Simulation summary

Calculations on the reaction O-Zr(NMe2)3* + NH3 → O-Zr(NH2)(NMe2)2* + HNMe2 (co-reactant's ligand exchange; following O-H* + Zr(NMe2)4 → O-Zr(NMe2)3* + HNMe2; the grafted Zr is bonded to one O and one OH of the surface) on silanol-terminated SiO2(101) in the α-cristobalite structure, α_OH = 4.9 OH/nm² (single silanols only) (1.63 nm² cell) with transition-state theory on RPBE//r²SCAN+rVV10 (remark: r2SCAN+rVV10 missed its lab check on barriers; a barrierless path may exist; a lower path may exist) yield a log10 of the reaction rate per free site in s⁻¹ from the gas at 1 Torr and 100 °C of -14.8, a log10 of the reaction rate per free site in s⁻¹ from the gas at 1 Torr and 200 °C of -11.4, a log10 of the reaction rate per free site in s⁻¹ from the gas at 1 Torr and 300 °C of -9.1 and a log10 of the reaction rate per free site in s⁻¹ from the gas at 1 Torr and 400 °C of -7.5.
With transition-state theory on RPBE//r²SCAN+rVV10, we obtain for the etch step (*Si)3Si• + CH3F(g) → (*Si)3SiF + CH3(g) (the dangling bond taking F from CH3F) on Si(111) surface with each topmost Si atom bonded to one H atom (1.15 nm² cell) (remark: r2SCAN+rVV10 missed its lab check on barriers; semilocal DFT tends to lower or remove radicals' barriers) a log10 of the reaction rate per free site in s⁻¹ from the gas phase at 1 Torr and 25 °C of -8.7, a log10 of the reaction rate per free site in s⁻¹ from the gas phase at 1 Torr and 250 °C of -3.0 and a log10 of the reaction rate per free site in s⁻¹ from the gas phase at 1 Torr and 600 °C of 0.2.
Calculations on the reaction GeCl2(g) + H* → GeHCl2* (insertion in a surface bond) at a surface Ge atom next to Si on Si(001)-2×1 with H termination (2.36 nm² cell) with transition-state theory on rev-vdW-DF2//r²SCAN+rVV10 (remark: not checked against measurements) yield a log10 of the reaction rate per free site (s⁻¹) from the gas phase at 1 Torr and 400 °C of -3.7, a log10 of the reaction rate per free site (s⁻¹) from the gas phase at 1 Torr and 600 °C of -2.5, a log10 of the reaction rate per free site (s⁻¹) from the gas phase at 1 Torr and 800 °C of -1.7, a log10 of the reaction rate per free site (s⁻¹) from the gas phase at 1 Torr and 1000 °C of -1.2, a log10 of the rate constant (s⁻¹) for reaction from the adsorbed state at 400 °C of 3.5 and a log10 of the rate constant (s⁻¹) for reaction from the adsorbed state at 600 °C of 5.6.
With transition-state theory on HSE06-D3(BJ)//r²SCAN+rVV10 with a CCSD(T) cluster correction, we obtain for the etch step (*N)2(*NH)Si(SH) + HF(g) → (*N)2(*NH)SiF + H2S(g) (HF replacing SH) on β-Si3N4(0001) surface with 6.0 NH2 groups and 6.0 NH groups per nm² (1.50 nm² cell) (remark: r2SCAN+rVV10 missed its lab check on barriers) a log10 of the reaction rate per free site in s⁻¹ from the gas phase at 1 Torr and 25 °C of -25.4, a log10 of the reaction rate per free site in s⁻¹ from the gas phase at 1 Torr and 250 °C of -13.4, a log10 of the reaction rate per free site in s⁻¹ from the gas phase at 1 Torr and 600 °C of -7.0, a log10 of the rate constant in s⁻¹ for reaction from the adsorbed state at 25 °C of -21.2, a log10 of the rate constant in s⁻¹ for reaction from the adsorbed state at 250 °C of -6.9 and a log10 of the rate constant in s⁻¹ for reaction from the adsorbed state at 600 °C of 0.7.